hexagonal ordered In0.5Al0.5Sn2O [P-6m2] / SevenNet-0 (machine-learned potential) / compression modulus: 32 GPa
alpha-PbCsI3 [Pm-3m] / PET-OMAD-S (machine-learned potential) / compression modulus: 16 GPa; vs experimental value: PbCsI3 (orthorhombic Pnma): bulk modulus = 27.7 GPa (298 K, synchrotron XRD)